| Compound | System | Functional | Remark | Log10 of the prefactor of the reaction from the adsorbed state in s⁻¹ (400 °C) | Log10 of the rate constant of the reaction from the adsorbed state in s⁻¹ (400 °C) |
|---|---|---|---|---|---|
| amorphous Si3N4 with 4.3 NH2 and 4.3 NH per nm² | reaction N-H* + MoO2Cl2 → N-MoO2Cl* + HCl at a full inhibitor layer of HCOOH (bound by HCOOH + NH2* → CHO2* + NH3; 4.3 per nm²), 1.16 nm² cell, gas at 10 Pa | transition-state theory on r²SCAN+rVV10 | not checked against measurements; an unconfirmed saddle; its edge-sharing tetrahedra may be unusually reactive; one patch of a glass that a learned potential made; the slab has a lower form; with estimated vibrations | 13.2 | 4.7 |